Calculated properties

According to r2SCAN-D4//ωB97X-D3(BJ), the dipolar dissociation (DD) channel e⁻ + AlBr3 → Br⁻ + [AlBr2]⁺ + e⁻ (gas phase) (remark: not checked against measurements) has a 0 K thermochemical threshold energy of 8.48 eV.